Simulation summary

compound & space group & case & functional & remark & minimum Xe ion energy to give the threshold recoil (for any lasting damage) [eV] & minimum electron energy to give the threshold recoil (for any lasting damage) [keV] \\
\hline
gallium(III) nitride (GaN) & P63mc, hexagonal & struck N lattice atom, WZ, PKA coordinated by 4 Ga, 192 atoms, 0 K, [0.45 -1 0.55 0.56] recoil, 32° to a PKA→bonded neighbor vector, impact parameter b = 1.0 Å for Ga 1.6 Å downrange & r²SCAN molecular dynamics & not checked against measurements; from the kinematics of one head-on collision with a free atom & 43.1 & 88.1 \\